DFT results

Q: What does DFT (r2SCAN) give for interstitial Pt in V2AlC (P63/mmc)?
A: The magnetic moment on the Pt atom is 0 μB, the Ω_rel is 19.7 Å³, the shortest Pt-Al interatomic distance is 2.22 Å and the shortest Pt-V interatomic distance is 2.73 Å.